| Formula | Symmetry | Theory | Result |
|---|---|---|---|
| Ti$_{6}$Ta$_{2}$Mo | No. 147 | r2SCAN | worst-axis ρ$_{0λ}$ 25.0 ×10⁻¹⁶ Ω m² |
| SrAg$_{2}$MnBr$_{8}$ | No. 10 | r2SCAN+U+rVV10 | worst-axis ρ$_{0λ}$ 254 ×10⁻¹⁶ Ω m²; spin polarization of the current 99 % |
| CaCu | R-3m | r2SCAN+rVV10 | worst-axis ρ$_{0λ}$ 15.6 ×10⁻¹⁶ Ω m² |
| Y$_{2}$Mn$_{2}$Cu$_{15}$ | No. 166 | r2SCAN | worst-axis ρ$_{0λ}$ 19.7 ×10⁻¹⁶ Ω m² |
| MgCrAu$_{14}$ | No. 123 | r2SCAN | worst-axis ρ$_{0λ}$ 12.4 ×10⁻¹⁶ Ω m²; spin polarization of the current -7 % |
| Mo2AsS2 | P21/m | r2SCAN | worst-axis ρ$_{0λ}$ 100 ×10⁻¹⁶ Ω m² |
| LaRhIrGa$_{2}$ | No. 129 | r2SCAN | worst-axis ρ$_{0λ}$ 33.3 ×10⁻¹⁶ Ω m² |
| BaAgZn | No. 194 | r2SCAN | worst-axis ρ$_{0λ}$ 17.9 ×10⁻¹⁶ Ω m² |
| Nb$_{4}$ZnC$_{2}$Sb | No. 187 | r2SCAN | worst-axis ρ$_{0λ}$ 23.5 ×10⁻¹⁶ Ω m² |
| Pd$_{2}$CuBi | No. 123 | r2SCAN | worst-axis ρ$_{0λ}$ 16.8 ×10⁻¹⁶ Ω m² |
| Y$_{6}$Ru$_{2}$Ga | No. 71 | r2SCAN | worst-axis ρ$_{0λ}$ 40.3 ×10⁻¹⁶ Ω m² |
| NiPt$_{2}$B | No. 62 | r2SCAN | worst-axis ρ$_{0λ}$ 15.1 ×10⁻¹⁶ Ω m²; spin polarization of the current 2 % |
| Ba$_{3}$Sc$_{2}$Cr$_{2}$As$_{2}$O$_{5}$ | No. 139 | r2SCAN | worst-axis ρ$_{0λ}$ 419 ×10⁻¹⁶ Ω m² |
| Mg$_{4}$Pt$_{3}$Zn | No. 139 | r2SCAN | worst-axis ρ$_{0λ}$ 12.7 ×10⁻¹⁶ Ω m² |
| CaPt$_{3}$B | No. 187 | r2SCAN | worst-axis ρ$_{0λ}$ 26.8 ×10⁻¹⁶ Ω m² |
| AgAu2 | Pnma | r2SCAN | worst-axis ρ$_{0λ}$ 12.8 ×10⁻¹⁶ Ω m² |
| TiNb2B2 | P4/mbm | r2SCAN | worst-axis ρ$_{0λ}$ 11.3 ×10⁻¹⁶ Ω m² |
| ordered LaGe$_{1.5}$Si$_{0.5}$ | No. 25 | r2SCAN | worst-axis ρ$_{0λ}$ 25.1 ×10⁻¹⁶ Ω m² |
| SrCuMnSe$_{3}$ | No. 63 | r2SCAN | worst-axis ρ$_{0λ}$ 50.6 ×10⁻¹⁶ Ω m²; spin polarization of the current 94 % |
| Ba$_{2}$CuSb$_{3}$ | No. 69 | r2SCAN+rVV10 | worst-axis ρ$_{0λ}$ 135 ×10⁻¹⁶ Ω m² |
| Sr$_{2}$PtAu$_{3}$Zn$_{4}$ | No. 115 | r2SCAN | worst-axis ρ$_{0λ}$ 29.9 ×10⁻¹⁶ Ω m² |
| La$_{3}$Ni$_{2}$Ge$_{4}$ | No. 12 | r2SCAN | worst-axis ρ$_{0λ}$ 55.3 ×10⁻¹⁶ Ω m² |
| LiRuO$_{4}$ | No. 63 | r2SCAN | worst-axis ρ$_{0λ}$ 71.0 ×10⁻¹⁶ Ω m²; spin polarization of the current 100 % |
| Ba$_{4}$Pt$_{5}$P$_{5}$ | No. 63 | r2SCAN | worst-axis ρ$_{0λ}$ 47.3 ×10⁻¹⁶ Ω m² |
| CaMgPt$_{2}$P$_{2}$ | No. 26 | r2SCAN | worst-axis ρ$_{0λ}$ 108 ×10⁻¹⁶ Ω m² |
| CaSi | No. 63 | r2SCAN | worst-axis ρ$_{0λ}$ 70.4 ×10⁻¹⁶ Ω m² |
| Pd5AuBi | P4/mmm | r2SCAN | worst-axis ρ$_{0λ}$ 12.7 ×10⁻¹⁶ Ω m² |
| Mg$_{4}$RhGa | No. 15 | r2SCAN | worst-axis ρ$_{0λ}$ 28.3 ×10⁻¹⁶ Ω m² |
| YRh3Si2 | P6/mmm | r2SCAN | worst-axis ρ$_{0λ}$ 38.6 ×10⁻¹⁶ Ω m² |
| BaRhIrGa2 | P4/nmm | r2SCAN | worst-axis ρ$_{0λ}$ 38.5 ×10⁻¹⁶ Ω m² |
| Mn$_{3}$PaSe$_{6}$ | No. 146 | r2SCAN | worst-axis ρ$_{0λ}$ 61.3 ×10⁻¹⁶ Ω m²; spin polarization of the current 100 % |
| Y$_{2}$Ni$_{15}$Ru$_{2}$ | No. 166 | r2SCAN | worst-axis ρ$_{0λ}$ 16.7 ×10⁻¹⁶ Ω m²; spin polarization of the current 41 % |